Simulation summary

formula & method & remark & result \\
\hline
CoF* + * → Co* + F* on Co(0001), with * a surface site & rev-vdW-DF2 & - & r(Co···F) of the scissile bond in the transition structure 2.34 Å; magnitude of the imaginary frequency at the transition state in the rigid-slab approximation 133 cm^-1; q_Bader(ads) at the TS -0.47 e; ΔE_ZPE‡ for the forward reaction -0.02 eV \\
the reaction CoF* → Co* + F* on Co/Si-terminated CoSi(100) & rev-vdW-DF2 & the saddle has no imaginary mode on a rigid slab & r(Co···F) of the scissile bond in the transition structure 2.62 Å; q_Bader(ads) at the TS -0.99 e; ΔE_ZPE‡ for the forward reaction -0.01 eV \\